DFT results

At the r2SCAN+U level, CsNa2Fe3(P2O7)2Cl (C2/c) shows a mean Bader charge (Cs) of 0.90 e, a mean Bader charge (Na) of 0.90 e, a mean Bader charge (Fe) of 1.53 e, a mean Bader charge (P) of 3.87 e, a mean Bader charge (O) of -1.57 e and a mean Bader charge (Cl) of -0.75 e.
According to DFT-r2SCAN, HfSc$_4$N$_4$ (I4/m) has a mean Bader charge (Sc) of 1.70 e, a mean Bader charge (Hf) of 1.06 e and a mean Bader charge (N) of -1.97 e.